B3LYP predicts that β-PbO2 (space group P42/mnm) (+0.5% biaxial strain in the (110) plane) has an energy difference ΔE with respect to the unstrained lattice of 0.793 meV atom⁻¹ and an average in-plane stress (σ<sub>xx</sub> + σ<sub>yy</sub>)/2 (tensile > 0) of 1.246 GPa.